First-principles data

We ran transition-state theory on r2SCAN+rVV10 on bis(acetylacetonato)dioxomolybdenum adsorbed on a full inhibitor layer of acetylacetone (enol) (bound by Hacac → C5H7O2* + ½ H2; 2.7 per nm²), less one molecule per cell, on pristine W(110) (simulation cell cross-section 1.48 nm²) (remark: not checked against measurements; with estimated vibrations) and found that its Arrhenius activation energy for molecular desorption (250 °C) is 4.98 eV, its log₁₀ of the Arrhenius prefactor for desorption of the intact molecule, in s⁻¹, at 250 °C is 22.9, its log10 k_des (k_des in s⁻¹) for desorption of the intact molecule at 150 °C is -36.4, its log10 k_des (k_des in s⁻¹) for desorption of the intact molecule at 250 °C is -25.0 and its log10 k_des (k_des in s⁻¹) for desorption of the intact molecule at 350 °C is -17.4.
We ran transition-state theory on rev-vdW-DF2//r2SCAN+rVV10 on bis(cyclopentadienyl)dimethylhafnium adsorbed on a full inhibitor layer of bis(dimethylamino)dimethylsilane (bound by SiMe2(NMe2)2 → SiC6H17N2* + ½ H2; 1.9 per nm²), less one molecule per cell, on pristine Ru(0001) (simulation cell cross-section 1.57 nm²) (remark: not checked against measurements; with estimated vibrations) and found that its Arrhenius activation energy for molecular desorption (250 °C) is 1.44 eV, its log10 k_des (k_des in s⁻¹) for desorption of the intact molecule at 150 °C is 3.2, its log10 k_des (k_des in s⁻¹) for desorption of the intact molecule at 250 °C is 6.5 and its log10 k_des (k_des in s⁻¹) for desorption of the intact molecule at 350 °C is 8.7.
When (cyclopentadienyl)indium adsorbed on a-HfO₂ (6.7 OH/nm²) (simulation cell cross-section 1.19 nm²) is calculated with transition-state theory on r2SCAN+rVV10 (remark: not checked against measurements; one patch of a glass that a learned potential made), the Arrhenius activation energy for molecular desorption (250 °C) is 0.75 eV, the log₁₀ of the Arrhenius prefactor for desorption of the intact molecule, in s⁻¹, at 250 °C is 15.9, the log10 k_des (k_des in s⁻¹) for desorption of the intact molecule at 150 °C is 6.9, the log10 k_des (k_des in s⁻¹) for desorption of the intact molecule at 250 °C is 8.7, the log10 k_des (k_des in s⁻¹) for desorption of the intact molecule at 350 °C is 9.8 and the log10 k_des (k_des in s⁻¹) for desorption of the intact molecule at 450 °C is 10.6.
When H2 adsorbed on methylated amorphous SiO2 (a model of SiOCH), with 2.8 Si-CH3 and 1.4 OH per nm², carrying the product of Mo(CO)6 → Mo(CO)5* + CO (simulation cell cross-section 1.45 nm²) is calculated with transition-state theory on rev-vdW-DF2//r2SCAN+rVV10 (remark: not checked against measurements; one patch of a glass that a learned potential made; the slab may have a lower form), the Arrhenius activation energy for molecular desorption (250 °C) is 0.01 eV, the log10 k_des (k_des in s⁻¹) for desorption of the intact molecule at 150 °C is 12.3, the log10 k_des (k_des in s⁻¹) for desorption of the intact molecule at 250 °C is 12.4, the log10 k_des (k_des in s⁻¹) for desorption of the intact molecule at 350 °C is 12.4 and the log10 k_des (k_des in s⁻¹) for desorption of the intact molecule at 450 °C is 12.4.
We ran transition-state theory on optB88-vdW//r2SCAN+rVV10 on RuO4 adsorbed on a full inhibitor layer of thiophene (bound by thiophene → C4H3S* + ½ H2; 4.7 per nm²) on pristine Cu(111) (simulation cell cross-section 1.48 nm²) (remark: not checked against measurements; it binds more strongly between the inhibitors; the adsorbed precursor is ionized, so this holds only at about one per cell; with estimated vibrations) and found that its Arrhenius activation energy for molecular desorption (250 °C) is 0.84 eV, its log10 k_des (k_des in s⁻¹) for desorption of the intact molecule at 150 °C is 5.4, its log10 k_des (k_des in s⁻¹) for desorption of the intact molecule at 250 °C is 7.3 and its log10 k_des (k_des in s⁻¹) for desorption of the intact molecule at 350 °C is 8.6.
We ran transition-state theory on rev-vdW-DF2//r2SCAN+rVV10 on (cyclopentadienyl)tris(dimethylamido)hafnium adsorbed on bare cubic TaN(100), distorted (simulation cell cross-section 1.54 nm²) (remark: not checked against measurements; a structure isn't fully relaxed; includes a rearrangement of the surface; its electronic state is in doubt; the ideal slab's distortion is peculiar to this cell) and found that its Arrhenius activation energy for molecular desorption (250 °C) is 2.71 eV, its log10 k_des (k_des in s⁻¹) for desorption of the intact molecule at 150 °C is -8.7, its log10 k_des (k_des in s⁻¹) for desorption of the intact molecule at 250 °C is -2.5, its log10 k_des (k_des in s⁻¹) for desorption of the intact molecule at 350 °C is 1.6 and its log10 k_des (k_des in s⁻¹) for desorption of the intact molecule at 450 °C is 4.6.
When MoO2Cl2 adsorbed on a full inhibitor layer of butanoic acid (bound by nPrCOOH → C4H7O2* + ½ H2; 5.6 per nm²), less one molecule per cell, on TiN(100) (clean surface) (simulation cell cross-section 1.78 nm²) is calculated with transition-state theory on r2SCAN+rVV10 (remark: not checked against measurements; it binds more strongly between the inhibitors; the adsorbed precursor is ionized, so this holds only at about one per cell; with estimated vibrations), the Arrhenius activation energy for molecular desorption (400 °C) is 0.65 eV, the log₁₀ of the Arrhenius prefactor for desorption of the intact molecule, in s⁻¹, at 400 °C is 16.4, the log10 k_des (k_des in s⁻¹) for desorption of the intact molecule at 250 °C is 10.2, the log10 k_des (k_des in s⁻¹) for desorption of the intact molecule at 400 °C is 11.6 and the log10 k_des (k_des in s⁻¹) for desorption of the intact molecule at 550 °C is 12.5.
We ran transition-state theory on rev-vdW-DF2//r2SCAN+rVV10 on Si(NCO)4 adsorbed on a-Si₃N₄ surface bearing 4.3 NH₂ groups and 4.3 NH groups per nm² (simulation cell cross-section 1.16 nm²) (remark: not checked against measurements; one patch of a glass that a learned potential made; the slab has a lower form) and found that its Arrhenius activation energy for molecular desorption (250 °C) is 0.71 eV, its log10 k_des (k_des in s⁻¹) for desorption of the intact molecule at 150 °C is 11.0 and its log10 k_des (k_des in s⁻¹) for desorption of the intact molecule at 250 °C is 12.6.
When MoCl5 adsorbed on a full inhibitor layer of butylphosphonic acid (bound by BuPO3H2 → PC4H10O3* + H*; 2.8 per nm²), less one molecule per cell, on native cobalt oxide, modelled as wurtzite CoO(0001) with 5.7 bridging OH/nm² (simulation cell cross-section 1.40 nm²) is calculated with transition-state theory on optB88-vdW//r2SCAN+rVV10 (remark: not checked against measurements; its electronic state is in doubt; this method nearly closes the oxide's gap; with estimated vibrations), the Arrhenius activation energy for molecular desorption (400 °C) is 1.94 eV, the log10 k_des (k_des in s⁻¹) for desorption of the intact molecule at 250 °C is -1.0, the log10 k_des (k_des in s⁻¹) for desorption of the intact molecule at 400 °C is 3.1 and the log10 k_des (k_des in s⁻¹) for desorption of the intact molecule at 550 °C is 5.8.
We ran transition-state theory on rev-vdW-DF2//r2SCAN+rVV10 on dimethylbis(methylcyclopentadienyl)hafnium adsorbed on pristine Co(0001) (simulation cell cross-section 1.47 nm²) (remark: this method missed its lab check on desorption) and found that its Arrhenius activation energy for molecular desorption (250 °C) is 1.21 eV, its log10 k_des (k_des in s⁻¹) for desorption of the intact molecule at 150 °C is 5.4, its log10 k_des (k_des in s⁻¹) for desorption of the intact molecule at 250 °C is 8.2, its log10 k_des (k_des in s⁻¹) for desorption of the intact molecule at 350 °C is 10.0 and its log10 k_des (k_des in s⁻¹) for desorption of the intact molecule at 450 °C is 11.4.